Computed values

Formula; Symmetry; Method; Remark; Result
PdPtCuAu; P4mm; r2SCAN; -; "spectral width of the hyperbolic regime 0.00 eV; average interband ε₂ between 800 and 2500 nm 42"
Cs2K5O2Cl3; I4/mmm; r2SCAN+rVV10 shifted to the HSE06 gap; -; "calculated energy difference ΔE (absorption onset minus band gap) 0.14 eV; direct absorption onset at α = 10 μm⁻¹ 5.62 eV; α_direct at λ = 589 nm 0.00 per μm; η_max of an ideal 0.5 μm thick solar cell (direct transitions only) 9.1 %"
mullite-type BiMn2O5; -; r2SCAN+U; -; "V_zz(Bi) -14.8 ×10²¹ V/m²; electric field gradient asymmetry η at the bismuth nucleus 0.19; unsigned quadrupole coupling constant (QCC) of Bi 151 MHz; highest pure quadrupole resonance frequency of bismuth 25.0 MHz"
tetragonal La2Rh4PtSn3; P-4m2; r2SCAN; -; "C_abs/V of a small sphere in water (400–700 nm) 19 μm²/μm³; C_abs/V of a small sphere in water (700–1350 nm) 5.4 μm²/μm³"
monoclinic K2CrS3; C2/c; r2SCAN with spin–orbit coupling; -; "magnetocrystalline anisotropy constant 0.12 MJ/m³; magnetic anisotropy energy (MAE) 0.11 meV per magnetic atom; spin magnetisation 0.16 T"
tetragonal Rb2NpO4; I4/mmm; r2SCAN; -; magnitude of m_s(Np) with SOC 0.89 μB
Rb2KGaBi2; Ibam; r2SCAN+rVV10; -; "closest Ga–Bi contact distance 2.84 Å; closest K–Bi contact distance 3.52 Å; closest Rb–Bi contact distance 3.60 Å"
orthorhombic K2EuTa5O15; Pbam; r2SCAN; -; "potassium 3p occupation number per atom 6.0; mean energy of the filled potassium 3p states measured from the valence band edge -11.62 eV; europium 5d occupation number per atom 1.0; mean energy of the filled europium 5d states measured from the valence band edge -3.05 eV; europium 4f occupation number per atom 6.3; mean energy of the filled europium 4f states measured from the valence band edge -1.14 eV"
CsBa2Zn2F9; R3m; r2SCAN; -; "fluorine 2p occupation number per atom 5.8; mean energy of the filled fluorine 2p states measured from the valence band edge -2.10 eV"
Ba2Pd3Sn4Ge; P-4m2; r2SCAN; -; "Drude plasma energy ħΩ_p 3.72 eV; Fermi velocity v_F (rms) 5.28 ×10⁵ m/s; ρ_0λ product 20.5 ×10⁻¹⁶ Ω m²; lowest free-carrier plasma energy 1.73 eV; plasma frequency along the direction where it is highest 4.39 eV; best-axis ρλ 15.1 ×10⁻¹⁶ Ω m²"
BaZn2GaSi; I4mm; r2SCAN; -; average interband ε₂ between 800 and 2500 nm 20
orthorhombic YPtAl4; Cmcm; r2SCAN; -; "interband ε_2 at 3 eV 18; interband ε_2 at 5 eV 7.6"
monoclinic Sc4GeAs2Se; P2/m; r2SCAN; -; "elastic stiffness constant C44 69.2 GPa; elastic stiffness constant C55 68.7 GPa; elastic stiffness constant C66 55.3 GPa; elastic stiffness constant C15 -18.3 GPa; elastic stiffness constant C25 19.3 GPa; elastic stiffness constant C35 -2.4 GPa"
monoclinic AgPuO(PO4); C2/c; r2SCAN shifted to the HSE06 gap; -; "n(0) 1.91; optical dielectric constant 3.63; optical constant n at 589 nm 1.98; zero-frequency electronic birefringence Δn(0) 0.311; 589 nm birefringence 0.424; direct absorption onset at α = 1 μm⁻¹ 3.11 eV"
monoclinic Sr3Cu4Ga2; C2/m; r2SCAN; -; "interband ε_2 at 0.5 eV 64; interband ε_2 at 0.75 eV 41; interband ε_2 at 1 eV 35; interband ε_2 at 1.25 eV 29; interband ε_2 at 1.5 eV 19; interband ε_2 at 2 eV 13"
tetragonal Tl2MgCrF6; I4/mmm; HSE06; -; "calculated direct gap E_g^dir 2.54 eV; calculated electronic band gap E_g with SOC included 2.43 eV"
orthorhombic Mn2PdPt5; Pbam; r2SCAN with spin–orbit coupling; -; "magnetocrystalline anisotropy constant 0.77 MJ/m³; magnetic anisotropy energy (MAE) 0.29 meV per magnetic atom; μ₀H_K 2.1 T; magnetic hardness parameter κ 1.08; BH_max limit 165 kJ/m³; spin magnetisation 0.91 T"
La2PtCu3Sn4; P-4m2; r2SCAN; -; "mean atoms-in-molecules (AIM) basin volume for La 23.3 Å^3; mean atoms-in-molecules (AIM) basin volume for Pt 24.9 Å^3; mean atoms-in-molecules (AIM) basin volume for Cu 17.0 Å^3; mean atoms-in-molecules (AIM) basin volume for Sn 24.0 Å^3"
orthorhombic V3Fe4Al; Pmmm; r2SCAN; -; "magnetisation μ_0M 0.44 T; spin polarization of the density of states at the Fermi level -19 %"
cubic Bi12RuO20; I23; HSE06; -; calculated E_g 2.1 eV
cubic TiCu2Au; Fm-3m; r2SCAN; -; "modulus of elasticity in shear 52.1 GPa; E-modulus 142 GPa; Poisson's ratio ν 0.36; density 11.1 g cm⁻³; bulk modulus (K) 169 GPa; universal anisotropic index 6.8"
triclinic C22H32N6O6; P-1; r2SCAN+rVV10; -; "effective mass of holes at 15° to the a-axis 7.4 mₑ; effective mass of holes at 22° to the b-axis 14 mₑ"
monoclinic Ba3PbO4; C2/m; r2SCAN; -; "elastic stiffness constant C44 26.6 GPa; elastic stiffness constant C55 23.9 GPa; elastic stiffness constant C66 28.2 GPa; elastic stiffness constant C15 5.3 GPa; elastic stiffness constant C25 3.8 GPa; elastic stiffness constant C35 2.7 GPa"
cubic Zr6Rh16Si7; Fm-3m; r2SCAN; -; "ε′(633 nm) 1.6; imaginary part of the dielectric function at 633 nm 25"
orthorhombic YTeBr; Pmmn; r2SCAN+rVV10; -; "closest Y–Br contact distance 2.81 Å; closest Y–Te contact distance 3.04 Å"
monoclinic La2Ga2Si; C2/m; r2SCAN; -; "V_zz(Si) -2.49 ×10²¹ V/m²; electric field gradient asymmetry η at the silicon nucleus 0.19"
Ta6ReTc; I4/mmm; r2SCAN; -; "interband ε_2 at 3 eV 21; interband ε_2 at 5 eV 15"
rhombohedral CdMn3I8; R-3m; r2SCAN+U+rVV10; -; maximum spin moment within an atomic sphere 4.63 μB
tetragonal MgTiPt2; P4/mmm; r2SCAN; -; "titanium 3d occupation number per atom 2.8; occupied Ti 3d band center relative to the Fermi level -2.40 eV; platinum 5d occupation number per atom 9.1; occupied Pt 5d band center relative to the Fermi level -3.92 eV"
orthorhombic Cs4AuCl3; Cmmm; r2SCAN+rVV10; -; conduction-band effective mass 0.79 mₑ
SrPd4In6; P-6m2; r2SCAN; -; "Sr-4d N(E_F) per eV per Sr atom 0.35; Pd-4d N(E_F) per eV per Pd atom 0.21; In-5s N(E_F) per eV per In atom 0.078; In-5p N(E_F) per eV per In atom 0.29"
hexagonal Zr3GaC2; P6_3/mmc; r2SCAN; metallic, and in good metals electrons carry most of the heat; "B/G ratio 1.38; longitudinal wave speed c_L 6.87 km/s; v_t 4.17 km/s; average speed of sound 4.60 km/s; T_D 547 K; amorphous limit of the lattice thermal conductivity 1.3 W m⁻¹ K⁻¹"